{"compound": "BaRbBr3", "space_group": "Pmmn", "system": "Sr substituting for Rb (SrRb), 1 in every 6 substituted", "method": "r2SCAN", "substitution energy E_sub [eV]": 0.59}
{"compound": "KNaLi2Ti2Cr2Se8", "space_group": "C2/m", "method": "r2SCAN", "average bond length from Na to its 6 closest atoms [Å]": 2.957, "average bond length from K to its 6 closest atoms [Å]": 3.009}